Calculated properties

We ran r2SCAN on Fe3Sb in Pm-3n and found that its magnetic moment per atom is 2.0 μB/atom.